First-principles data

| formula | space group | system | method | remark | result |
|---|---|---|---|---|---|
| a-GaZnO (Ga:Zn = 1:1) | - | Ga atom (bonded to 4 O; 3.38 Å from the defect) at interstitial H (charge +1; as a hydroxyl; nearest metals Ga at 2.4 Å, Zn at 2.7 Å, Ga at 2.8 Å, Zn at 2.8 Å and Ga at 3.4 Å) | HSE06 on r²SCAN geometries | such values missed their lab check; a learned potential made the glass | gallium-71 quadrupolar coupling C_Q 22.1 MHz |
| the reaction MoOCl3* → MoOCl2* + Cl* on Mo(110) precovered with 10.7 H per nm² | - | 1.12 nm² cell | harmonic transition-state theory on r²SCAN+rVV10//rev-vdW-DF2 | the same calculation in rev-vdW-DF2 missed its lab check on clean surfaces' barriers; it may split as it lands; the barrier may be too low, as DFT didn't follow the whole path; may be too fast, as any rise to the separated fragments isn't counted | log10(k_f/s⁻¹) at 200 °C 9.4; log10(k_f/s⁻¹) at 300 °C 10.1; log10(k_f/s⁻¹) at 400 °C 10.5 |
| zircon-type ZrSiO4 | - | N(O), net magnetization 1 μB (q = 0), 0 μB (q = -1) | HISS | this method missed its lab check | charge-state transition level (0/1-) referenced to the VBM 3.24 eV; charge-state transition level (0/1-) under the CBM 4.18 eV |
| gas-phase reaction CoCp2 + SiCl(OSiH3)3 → CoCpCl + Si(OSiH3)3(cyclo[CHCHCHCHCH]) | - | second reactant: a molecular model of a chloride; surface modeled: silica | PW6B95-D3(BJ)//ωB97X-D3(BJ) | not checked against measurements | Δ_rH(298 K) 73.1 kJ/mol |
| reaction Hf(NH3)Cp2* → HfCp2* + NH3* on Hf/N-terminated HfN(100) | - | - | harmonic transition-state theory on optB88-vdW//rev-vdW-DF2 | the same calculation in rev-vdW-DF2 missed its lab check on barriers; the saddle has no imaginary mode on a rigid slab | log10(k_f/s⁻¹) at 200 °C 10.7; log10(k_f/s⁻¹) at 300 °C 11.1; log10(k_f/s⁻¹) at 400 °C 11.3; base-10 logarithm of the per-site reverse rate constant in s⁻¹ at 300 °C and unit coverages 6.9 |
| baddeleyite-type hafnium oxide | - | Zr(Hf)–La(Hf) center, charge 0, spin 1/2, about C1 symmetry, nucleus: Hf with 7 O at 2.02 to 2.46 Å, 2.04 Å from the atom with the most spin | DD-PBE0 on HSE06 geometries | - | net spin within the atom's Voronoi cell -0.014 electrons |
| amorphous indium gallium zinc oxide with an atomic ratio of In:Ga:Zn = 1:4:1 | - | O atom (bonded to 1 In and 2 Ga at 1.83 to 2.18 Å), sample 6, generated by quenching, no defect introduced | HSE06 on r²SCAN geometries | such values missed their lab check; a learned potential made the glass | nuclear quadrupole coupling constant C_Q of ¹⁷O -4.93 MHz |
| first-order saddle point on the gas-phase protolysis pathway from Ni(CH2CHCH2)2 + CH3CH2OH to Ni(CH2CHCH2)(CH3CH2O) + CH3CHCH2 | - | on the singlet potential energy surface | ωB97X-D3(BJ) | - | H···C separation in the nascent bond 1.35 Å; forming-bond H-C Mayer BO 0.57 |
| amorphous InGaZnO4 network | - | reaction In-O + NH3 → In-NH2 + H-O of one molecule with one In-O bond, one In–O bond (2.12 Å, chosen for a low saddle-point energy), In under attack 6-fold coordinated by O, leaving O shared by 1 Zn and 2 In at 116° and 138° to the bond | PBE0-D3(BJ) on r²SCAN+rVV10 geometries | the same calculation in r2SCAN+rVV10 missed its lab check on reaction energies; a learned potential made the glass; other bonds change too; the search is unsure in glasses with a metal | energy change on reaction, starting from the free gas and the gas-free glass (negative when favoured) 0.34 eV |
| (101) surface of α-cristobalite SiO2 with 4.9 Q³ silanols per nm² | - | reaction Si-O-H* + GaMe3 → Si-O-GaMe2* + CH4 (next cycle's ligand exchange; following O-H* + SiCl4 → O-SiCl3* + HCl and then O-SiCl3* + H2O → O-SiCl2(OH)* + HCl and then O-SiCl2(OH)* + H2O → O-SiCl(OH)2* + HCl and then O-SiCl(OH)2* + H2O → O-Si(OH)3* + HCl; the grafted Si is bonded to one O of the surface), 1.63 nm² surface cell | transition-state theory on RPBE//r²SCAN+rVV10 | r2SCAN+rVV10 missed its lab check on barriers | log10 of the barrier-crossing rate in s⁻¹ per vacant site from the gas phase at 100 °C and 1 Torr -9.9; log10 of the barrier-crossing rate in s⁻¹ per vacant site from the gas phase at 200 °C and 1 Torr -7.7; log10 of the barrier-crossing rate in s⁻¹ per vacant site from the gas phase at 300 °C and 1 Torr -6.2; log10 of the barrier-crossing rate in s⁻¹ per vacant site from the gas phase at 400 °C and 1 Torr -5.2 |
| indium phosphide | F-43m, #216 | periodically ordered alloy containing 1 Ga_In per 8 In lattice sites, neutral In7GaP8 supercell, space group F-43m, uniaxial tension along [111], all other stress components relaxed | r2SCAN | - | lateral strain in the [1-10] direction at 13.8% elongation -1.9 %; lateral strain in the [1-10] direction at 15% elongation -1.9 %; lateral strain in the [1-10] direction at 17.5% elongation -2.0 % |
| Cu-site Ta at the symmetric tilt grain boundary with (112) boundary plane and [1-10] tilt axis in θ-CuAl2 | - | 0.83 nm² per solute atom | r2SCAN | not checked against measurements; may depend strongly on the coverage; the fracture surfaces are metastable | Rice-Wang change in work of separation per solute atom, solute at its most stable site on either fracture surface (negative if embrittling) 0.14 eV; segregation-induced change in ideal work of fracture per unit area, solute at its most stable site on either fracture surface 0.03 J m⁻²; E_seg^FS (substitutional in bulk CuAl2 → lowest-energy site on either fracture surface, negative = bound) -1.44 eV |
| amorphous In2O3 | - | O atom (of a hydroxyl; neighbours In at 2.19 Å (which has 6 O), In at 2.27 Å (6 O), In at 2.29 Å (5 O); H at 0.973 Å; 0.97 Å from the defect) at interstitial H (charge -1; as a hydroxyl; nearest metals In at 2.6 Å, In at 2.7 Å, In at 2.7 Å, In at 2.9 Å and In at 3.5 Å) | HSE06 ΔSCF on r²SCAN geometries | a learned potential made the glass; it may ionize in a larger cell; metals trap two of the electrons, and in HSE06 such forms are almost never as stable as charge +1; includes a lasting rearrangement of the glass; without the cell's charged background, about 0.2 eV higher per unit of positive charge | O 1s BE shift vs. mean O BE of the defect-free film 1.95 eV |
| Sc on Hf's site near the interface of monoclinic HfO2(001) on amorphous SiO2 | - | 1.1 Å into the monoclinic HfO2 layer from interface 2, 7-fold coordinated by O | HISS | one site in one model; a metastable level in HSE06; involves a charge at which the stack's own anions bond to each other; the same calculation in HSE06 missed its lab check | trap level E_t(+1/0) above E_V of monoclinic HfO2 1.88 eV |
| hydroxylated (0001) surface of wurtzite ZnO with 5.6 bridging OH groups per nm² | - | Cl atom (bonded to Hf, and to Zn of the surface; one of 3 alike) of intact adsorbed HfCl4, at a coverage of 0.92/nm² | HSE06 ΔSCF on r²SCAN+rVV10 geometries | not checked against measurements; the slab has an unscreened polarization field; a bond of the surface opens | Cl 2p3/2 binding energy shift relative to Cl bonded to Hf in gas-phase HfCl4 -3.72 eV |
| polar orthorhombic (Pca21) ZrO2 with Mg on 6.25% of the cation sites and Ta on 12.5% of the cation sites | - | stress-free, one quasi-random Zr26Ta4Mg2O64 cell, uniform polarization reversal with oxygen crossing the cation planes, through Pbcm | r²SCAN+rVV10 | - | transition-state cell volume normalized per cation site 32.63 Å³; calculated VBM–CBM gap (at the transition state) 3.54 eV |
| amorphous SiO2 between Mo(110) electrodes with 1.8 more O per nm² | - | N on O's site (1.5 Å outside the electrode's outer plane; nearest its centre are N at 0.0 Å, Si at 1.7 Å and Mo at 2.1 Å) in a stack | PBEsol on r²SCAN geometries | atoms' shifts narrowly missed their lab check; one small model of the interface; the stack has a lower, rebuilt form | defect-induced initial-state O 1s core-level shift for one atom 3.0 Å from the defect center -0.11 eV; defect-induced initial-state Si 2p core-level shift for one atom 3.2 Å from the defect center -0.08 eV; defect-induced initial-state Mo 3d core-level shift for one atom 3.4 Å from the defect center 0.00 eV; defect-induced initial-state Si 2p core-level shift for one atom 3.6 Å from the defect center -0.10 eV; defect-induced initial-state Mo 3d core-level shift for one atom 3.6 Å from the defect center 0.03 eV; defect-induced initial-state O 1s core-level shift for one atom 3.7 Å from the defect center -0.14 eV |
| HZO | Pc, #7 | N(O)–Ga(Hf) center, polar o-phase, alternating Hf/Zr (001) layers, q = +3, 3-coordinate O site, defect point group C1 | r2SCAN | further local modes may be missing | smallest bond length r(N–O) at the defect centre 1.308 Å; net integrated spin magnetization 1 μ_B |
| MoOCl3(g) + HN(CH3)2(g) → MoO(N(CH3)2)Cl2(g) + HCl(g) | - | - | r²SCAN-D4//ωB97X-D3(BJ) | the same calculation in ωB97M-V missed its lab check on transition metals' reaction enthalpies | Δ_rH(298 K) -3.0 kJ/mol |
| InAl3P4 | P-43m, #215 | Ag(i), atomically ordered alloy | DD-RSH-CAM | a lower state may be missing; less sure for a partly filled d or f shell; a charge may not be stable; this method missed its lab check | charge-state transition level (1+/1-) referenced to the VBM 2.45 eV; charge-state transition level (1+/1-) under the CBM 0.10 eV |
| F⁻ attack on the germanium model cluster Ge(GeH3)(OH)2-GeH3 with Ge–Ge bond rupture in aqueous solution | - | with 2 extra explicit water molecules and 1 M etchant, via a direct route with no adduct, other than the lowest route identified | PBE0-D3(BJ)/SMD//B3LYP-D4 | this method missed its lab check; ωB97M-V's barriers for Ge and SiGe are far above those from measured etch rates | activation free energy at 25 °C (largest rise from the reactants or any earlier minimum) 103.0 kJ/mol |
| clean (010) surface of β-Ga2O3 | - | surface Ga atom (bonded to 3 O, and to O of the adsorbate; 0.4 Å below the adsorbate-free surface's top heavy atom) beside intact adsorbed HCOOH, at a coverage of 0.73/nm² | r²SCAN ΔSCF on r²SCAN+rVV10 geometries | its lab check passed, but had no case like this; the surface is metastable, as it has a lower form; its calibration, in a metal, may not carry over; at best metastable, as a reacted form is lower; a bond of the surface opens | E_B(Ga 2p3/2) (adsorbate-free surface E_vac = 0, calibrated to one experimental line) 1123.36 eV |
| wurtzite gallium nitride | - | F(i)–Zn(Ga) center, charge -1, spin 1/2, about Cs symmetry, nucleus: Ga with 4 N at 1.95 to 1.96 Å, 2.68 Å from the atom with the most spin | HSE06 | the isotropic part lacks core polarization | principal value of A(⁶⁹Ga) closest to zero -26.0 MHz; ⁶⁹Ga A-tensor eigenvalue of intermediate magnitude -27.8 MHz; gallium-69 hyperfine parameter along the principal axis of strongest coupling -28.8 MHz |
| bare Ni(111) slab | - | surface Ni atom (bonded to 9 Ni, and to N of the adsorbate; 0.1 Å above the adsorbate-free surface's top heavy atom; one of 3 alike) beside the adsorbed product of the step Ti(NMe2)4 → Ti(NMe2)3* + NMe2*, at a coverage of 1.20/nm² | PBEsol ΔSCF on r²SCAN+rVV10 geometries | its lab check passed, but had no case like this; its calibration, in a metal, may not carry over; the product may have lower forms; about the mean of a spin-split line | Ni 2p3/2 core-level binding energy relative to E_F (calibrated against one experimental peak) 852.16 eV |
| amorphous SiO_x (x = 1.75) in a supercell of composition Si40O70 | - | reaction Si-O + H2 → Si-H + H-O of one molecule with one Si-O bond, attack on Si bonded to 3 O and 1 Si at one representative 1.63 Å bond, leaving O bonded to 2 Si, 144° bond angle at that O | r²SCAN+rVV10 | barely checked against measurements; the glass is a bond-switching model; probably about 0.2 eV too low, to judge by coupled cluster on molecules | E(TS) − E(free molecule) − E(empty glass) 2.89 eV; reaction barrier measured from the molecule's most stable state beside the bond 3.03 eV |
| ruthenium aluminide | Pm-3m, #221 | K in solid solution, chemical potentials bounded by the elemental phases or spontaneous vacancy formation, competing compounds not considered | PBEsol on r²SCAN geometries | the same calculation in r2SCAN missed its lab check; this route is in doubt | Ru-rich equilibrium activation enthalpy of diffusion via V_Al, with its most stable site as the zero of energy 5.57 eV; activation energy for Al-vacancy-mediated diffusion at equilibrium under Al-rich conditions, referenced to the most stable site 9.33 eV |
| hafnium carbide | Fm-3m, #225 | Li diffusion by exchange with a vacancy, Hf-substitutional, in a pair with V_Hf, rich limits at Δμ_i = 0 or zero vacancy formation energy, whichever is reached first, without other compounds | optB86b-vdW on r²SCAN geometries | the same calculation in r2SCAN missed its lab check; diffusion in real samples may be far faster | diffusion activation energy at the equilibrium vacancy concentration under Hf-rich conditions 10.66 eV; diffusion activation energy at the equilibrium vacancy concentration under C-rich conditions 9.24 eV |
| cobalt | Fm-3m, #225 | atomic N adsorbate on the (111)-oriented surface, vicinal (332) face without reconstruction, 11.3 Å terraces separated by close-packed B ledges (triangular microfacets), one N per 7.3 Å of ledge, occupying an hcp hollow at the centre of the terrace and bonding to 3 terrace Co | PBEsol | converged only to about 0.04 eV | work function change relative to the clean surface 0.06 eV |
| otherwise H-covered diamond(110) | - | reaction Br* + H* → HBr(g) (recombinative desorption) at two bonded surface atoms (C-Br and C-H), 1.07 nm² cell | r²SCAN+rVV10 | the saddle covers only part of the step; the saddle may be that of another motion; the surface rearranged as it relaxed | zero-point energy correction to the activation energy -0.22 eV |
| MgO | Fm-3m | Li on Mg's site next to Ti on Mg's site, charge 0, spin 1/2, about Cs symmetry, nucleus: Mg with 6 O at 2.07 to 2.13 Å, 2.96 Å from the atom with the most spin, mean of 2 alike | HSE06 | the isotropic part lacks core polarization | ²⁵Mg HFC principal component A_ii (smallest in magnitude) -0.32 MHz; magnesium-25 hyperfine interaction along the principal axis of second-strongest coupling -0.33 MHz; principal value of A(²⁵Mg) with the greatest magnitude -0.82 MHz |
| cadmium telluride | F-43m, #216 | under (110)[001] shear, all other stress components relaxed | r2SCAN | - | true (Cauchy) shear stress when sheared by 1.4% 0.28 GPa; true (Cauchy) shear stress when sheared by 3.5% 0.70 GPa; true (Cauchy) shear stress when sheared by 7% 1.41 GPa; true (Cauchy) shear stress when sheared by 10.5% 2.12 GPa; true (Cauchy) shear stress when sheared by 14% 2.83 GPa; true (Cauchy) shear stress when sheared by 17.5% 3.55 GPa |
| a-InGaO (In:Ga = 1:5) | - | O atom (bonded to 3 Ga at 1.85 to 1.89 Å), sample 6, generated by quenching, no defect introduced | r2SCAN | such values missed their lab check; a learned potential made the glass | nuclear quadrupole coupling constant C_Q of ¹⁷O 6.60 MHz; asymmetry η_Q of the quadrupole coupling tensor 0.20 |